Simulation summary

Q: What does HSE06 give for MnNa2SiSe4 [P-4, no. 81]?
A: The theoretical largest gap near E_F is 3.097 eV, the theoretical highest occupied to lowest unoccupied eigenvalue gap is 3.097 eV and the largest local magnetic moment (spin contribution) is 4.462 Bohr magnetons.

Q: What does HSE06 give for K8BC7 [P1, no. 1] (middle pair)?
A: The theoretical largest gap near E_F is 1.767 eV, the theoretical highest occupied to lowest unoccupied eigenvalue gap is 1.767 eV, the M_tot per cell is 2 Bohr magnetons, the largest local magnetic moment (spin contribution) is 0.169 Bohr magnetons and the energy change ΔE on forming the pair from isolated defects is -0.003 eV.